V6WMo5 (Immm) by DFT-r2SCAN => unscreened intraband plasma energy 7.46 eV, smallest eigenvalue of the unscreened plasma frequency tensor 7.18 eV, position of the lowest plasmon resonance 11.29 eV, plasmonic figure of merit −ε′/ε″ at 633 nm 0.02, solar absorptance of an opaque sample 33 %, visible light transmission (VLT) through a 10 nm film 15 %
N4 Sc4 Ti1 (I4/m) by DFT-r2SCAN => unscreened intraband plasma energy 3.13 eV, smallest eigenvalue of the unscreened plasma frequency tensor 2.28 eV, position of the lowest plasmon resonance 13.79 eV, solar absorptance of an opaque sample 55 %, visible light transmission (VLT) through a 10 nm film 61 %, hyperbolic spectral bandwidth Δ(ħω) 0.00 eV
Y3PtZn3Ge2 (P-62m) by DFT-r2SCAN => unscreened intraband plasma energy 2.73 eV, smallest eigenvalue of the unscreened plasma frequency tensor 2.53 eV, position of the lowest plasmon resonance 14.55 eV, solar absorptance of an opaque sample 51 %, visible light transmission (VLT) through a 10 nm film 25 %, hyperbolic spectral bandwidth Δ(ħω) 0.00 eV
Mn1 Nb6 Sn1 (Pm-3) by DFT-r2SCAN => unscreened intraband plasma energy 2.89 eV, position of the lowest plasmon resonance 19.30 eV, plasmonic figure of merit −ε′/ε″ at 633 nm 0.31, solar absorptance of an opaque sample 35 %, visible light transmission (VLT) through a 10 nm film 17 %, mean imaginary dielectric constant ε₂ due to interband transitions at wavelengths of 800 to 2500 nm 68
Ga1 Mg3 Zn1 (P1) by DFT-r2SCAN => unscreened intraband plasma energy 5.37 eV, smallest eigenvalue of the unscreened plasma frequency tensor 4.36 eV, position of the lowest plasmon resonance 12.19 eV, plasmonic figure of merit −ε′/ε″ at 633 nm 1.2, solar absorptance of an opaque sample 19 %, visible light transmission (VLT) through a 10 nm film 14 %
Mg2 Pd8 Te1 (Immm) by DFT-r2SCAN => unscreened intraband plasma energy 3.90 eV, smallest eigenvalue of the unscreened plasma frequency tensor 3.67 eV, plasmonic figure of merit −ε′/ε″ at 633 nm 0.32, solar absorptance of an opaque sample 39 %, visible light transmission (VLT) through a 10 nm film 28 %, hyperbolic spectral bandwidth Δ(ħω) 0.00 eV
As1 Na2 S2 (C2/m) by DFT-r2SCAN => unscreened intraband plasma energy 2.01 eV, smallest eigenvalue of the unscreened plasma frequency tensor 0.12 eV, position of the lowest plasmon resonance 2.31 eV, transparency bandwidth above the plasmon resonance 0.35 eV, solar absorptance of an opaque sample 66 %, visible light transmission (VLT) through a 10 nm film 94 %
Ag1 Ca3 Ga3 (C2/m) by DFT-r2SCAN => unscreened intraband plasma energy 3.10 eV, smallest eigenvalue of the unscreened plasma frequency tensor 2.35 eV, position of the lowest plasmon resonance 12.00 eV, plasmonic figure of merit −ε′/ε″ at 633 nm 0.44, solar absorptance of an opaque sample 41 %, visible light transmission (VLT) through a 10 nm film 33 %
Cu1 P2 Pd7 (I4/mmm) by DFT-r2SCAN => unscreened intraband plasma energy 4.55 eV, smallest eigenvalue of the unscreened plasma frequency tensor 4.38 eV, plasmonic figure of merit −ε′/ε″ at 633 nm 0.19, solar absorptance of an opaque sample 38 %, visible light transmission (VLT) through a 10 nm film 30 %, hyperbolic spectral bandwidth Δ(ħω) 0.00 eV
SrMgPd (P4/nmm) by DFT-r2SCAN => unscreened intraband plasma energy 3.92 eV, smallest eigenvalue of the unscreened plasma frequency tensor 2.77 eV, position of the lowest plasmon resonance 6.49 eV, plasmonic figure of merit −ε′/ε″ at 633 nm 1.1, solar absorptance of an opaque sample 32 %, visible light transmission (VLT) through a 10 nm film 45 %
Ag1 Ca4 Cu1 (C2/c) by DFT-r2SCAN => unscreened intraband plasma energy 3.15 eV, smallest eigenvalue of the unscreened plasma frequency tensor 2.73 eV, position of the lowest plasmon resonance 9.70 eV, plasmonic figure of merit −ε′/ε″ at 633 nm 1.7, solar absorptance of an opaque sample 27 %, visible light transmission (VLT) through a 10 nm film 55 %
Sb1 Sc5 Se5 (C2/m) by DFT-r2SCAN => unscreened intraband plasma energy 3.31 eV, smallest eigenvalue of the unscreened plasma frequency tensor 2.90 eV, position of the lowest plasmon resonance 17.72 eV, solar absorptance of an opaque sample 66 %, visible light transmission (VLT) through a 10 nm film 58 %, hyperbolic spectral bandwidth Δ(ħω) 0.00 eV
Ca2Rh4Sb3As (P-4m2) by DFT-r2SCAN => unscreened intraband plasma energy 3.58 eV, smallest eigenvalue of the unscreened plasma frequency tensor 1.75 eV, position of the lowest plasmon resonance 16.42 eV, plasmonic figure of merit −ε′/ε″ at 633 nm 0.39, solar absorptance of an opaque sample 43 %, visible light transmission (VLT) through a 10 nm film 40 %
Fe1 Ni6 Pd1 (P4/mmm) by DFT-r2SCAN => unscreened intraband plasma energy 6.07 eV, smallest eigenvalue of the unscreened plasma frequency tensor 5.80 eV, plasmonic figure of merit −ε′/ε″ at 633 nm 0.50, solar absorptance of an opaque sample 28 %, visible light transmission (VLT) through a 10 nm film 17 %, hyperbolic spectral bandwidth Δ(ħω) 0.00 eV
Au1 Bi1 Se2 Y4 (P2/m) by r2SCAN+rVV10 => unscreened intraband plasma energy 2.75 eV, smallest eigenvalue of the unscreened plasma frequency tensor 2.34 eV, position of the lowest plasmon resonance 15.13 eV, solar absorptance of an opaque sample 57 %, visible light transmission (VLT) through a 10 nm film 48 %, hyperbolic spectral bandwidth Δ(ħω) 0.00 eV
Ag1 Ba2 Ga4 Si3 (P-4m2) by DFT-r2SCAN => unscreened intraband plasma energy 3.83 eV, smallest eigenvalue of the unscreened plasma frequency tensor 1.50 eV, position of the lowest plasmon resonance 12.37 eV, plasmonic figure of merit −ε′/ε″ at 633 nm 0.14, solar absorptance of an opaque sample 40 %, visible light transmission (VLT) through a 10 nm film 21 %
La1 Mg2 N2 (P-3m1) by DFT-r2SCAN => unscreened intraband plasma energy 4.05 eV, smallest eigenvalue of the unscreened plasma frequency tensor 0.45 eV, position of the lowest plasmon resonance 1.99 eV, interband absorption onset energy 1.17 eV, transparency bandwidth above the plasmon resonance 0.00 eV, solar absorptance of an opaque sample 59 %
B2 Co3 Gd1 (P6/mmm) by DFT-r2SCAN => unscreened intraband plasma energy 3.05 eV, position of the lowest plasmon resonance 13.80 eV, solar absorptance of an opaque sample 45 %, visible light transmission (VLT) through a 10 nm film 24 %, mean imaginary dielectric constant ε₂ due to interband transitions at wavelengths of 800 to 2500 nm 34
Au1 Cu1 N2 Ti4 (P-6m2) by DFT-r2SCAN => unscreened intraband plasma energy 2.79 eV, smallest eigenvalue of the unscreened plasma frequency tensor 1.59 eV, position of the lowest plasmon resonance 13.29 eV, solar absorptance of an opaque sample 42 %, visible light transmission (VLT) through a 10 nm film 24 %, hyperbolic spectral bandwidth Δ(ħω) 0.00 eV
Al2 Cu3 Ni1 (Cmmm) by DFT-r2SCAN => unscreened intraband plasma energy 7.30 eV, smallest eigenvalue of the unscreened plasma frequency tensor 6.99 eV, position of the lowest plasmon resonance 17.14 eV, plasmonic figure of merit −ε′/ε″ at 633 nm 0.04, solar absorptance of an opaque sample 30 %, visible light transmission (VLT) through a 10 nm film 27 %
Ga5 Ru6 Ti1 (Cmmm) by DFT-r2SCAN => unscreened intraband plasma energy 4.73 eV, smallest eigenvalue of the unscreened plasma frequency tensor 4.28 eV, position of the lowest plasmon resonance 19.51 eV, solar absorptance of an opaque sample 44 %, visible light transmission (VLT) through a 10 nm film 31 %, hyperbolic spectral bandwidth Δ(ħω) 0.00 eV
Hg6 In1 Na1 (Cmmm) by DFT-r2SCAN => unscreened intraband plasma energy 5.40 eV, smallest eigenvalue of the unscreened plasma frequency tensor 5.33 eV, position of the lowest plasmon resonance 7.72 eV, plasmonic figure of merit −ε′/ε″ at 633 nm 0.24, solar absorptance of an opaque sample 31 %, visible light transmission (VLT) through a 10 nm film 19 %
La2Y2O (P4/mmm) by r2SCAN+rVV10 => unscreened intraband plasma energy 3.88 eV, smallest eigenvalue of the unscreened plasma frequency tensor 3.80 eV, position of the lowest plasmon resonance 9.30 eV, plasmonic figure of merit −ε′/ε″ at 633 nm 0.45, solar absorptance of an opaque sample 36 %, visible light transmission (VLT) through a 10 nm film 28 %
Y2Au3Al5 (Ibam) by DFT-r2SCAN => unscreened intraband plasma energy 3.87 eV, smallest eigenvalue of the unscreened plasma frequency tensor 3.71 eV, position of the lowest plasmon resonance 14.13 eV, solar absorptance of an opaque sample 42 %, visible light transmission (VLT) through a 10 nm film 29 %, hyperbolic spectral bandwidth Δ(ħω) 0.00 eV
La2Pt3AgSn4 (P-4m2) by DFT-r2SCAN => unscreened intraband plasma energy 4.70 eV, smallest eigenvalue of the unscreened plasma frequency tensor 4.01 eV, position of the lowest plasmon resonance 12.70 eV, solar absorptance of an opaque sample 45 %, visible light transmission (VLT) through a 10 nm film 31 %, hyperbolic spectral bandwidth Δ(ħω) 0.00 eV
Ag5 Bi1 Se5 (C2/m) by DFT-r2SCAN => unscreened intraband plasma energy 3.20 eV, smallest eigenvalue of the unscreened plasma frequency tensor 2.55 eV, position of the lowest plasmon resonance 14.78 eV, solar absorptance of an opaque sample 58 %, visible light transmission (VLT) through a 10 nm film 39 %, hyperbolic spectral bandwidth Δ(ħω) 0.00 eV
MgNiSi2 (Cmcm) by DFT-r2SCAN => unscreened intraband plasma energy 4.75 eV, smallest eigenvalue of the unscreened plasma frequency tensor 4.33 eV, position of the lowest plasmon resonance 18.32 eV, solar absorptance of an opaque sample 41 %, visible light transmission (VLT) through a 10 nm film 15 %, hyperbolic spectral bandwidth Δ(ħω) 0.00 eV
Sn1 Ti1 Zr1 (P4/nmm) by DFT-r2SCAN => unscreened intraband plasma energy 3.21 eV, smallest eigenvalue of the unscreened plasma frequency tensor 2.22 eV, position of the lowest plasmon resonance 15.83 eV, solar absorptance of an opaque sample 47 %, visible light transmission (VLT) through a 10 nm film 24 %, hyperbolic spectral bandwidth Δ(ħω) 0.00 eV
La5YAg6 (Cmmm) by DFT-r2SCAN => unscreened intraband plasma energy 4.16 eV, smallest eigenvalue of the unscreened plasma frequency tensor 3.94 eV, position of the lowest plasmon resonance 10.95 eV, plasmonic figure of merit −ε′/ε″ at 633 nm 0.34, solar absorptance of an opaque sample 41 %, visible light transmission (VLT) through a 10 nm film 37 %
Sr2PtCu3Ge4 (P-4m2) by DFT-r2SCAN => unscreened intraband plasma energy 5.38 eV, smallest eigenvalue of the unscreened plasma frequency tensor 3.34 eV, position of the lowest plasmon resonance 14.01 eV, plasmonic figure of merit −ε′/ε″ at 633 nm 1.0, solar absorptance of an opaque sample 34 %, visible light transmission (VLT) through a 10 nm film 45 %
Fe1 Ga3 Sr1 (Pm-3m) by DFT-r2SCAN => unscreened intraband plasma energy 2.27 eV, position of the lowest plasmon resonance 13.07 eV, solar absorptance of an opaque sample 48 %, visible light transmission (VLT) through a 10 nm film 19 %, mean imaginary dielectric constant ε₂ due to interband transitions at wavelengths of 800 to 2500 nm 19
Al3 Au3 La1 (Pmmn) by DFT-r2SCAN => unscreened intraband plasma energy 4.36 eV, smallest eigenvalue of the unscreened plasma frequency tensor 3.61 eV, position of the lowest plasmon resonance 13.36 eV, plasmonic figure of merit −ε′/ε″ at 633 nm 0.20, solar absorptance of an opaque sample 38 %, visible light transmission (VLT) through a 10 nm film 29 %